First-principles data

HSE run on AgAs2 in P21/c finished: calculated maximum bandgap in the neighbourhood of the Fermi energy = 0.950 eV, calculated energy of the lowest unoccupied state relative to the highest occupied state = 0.950 eV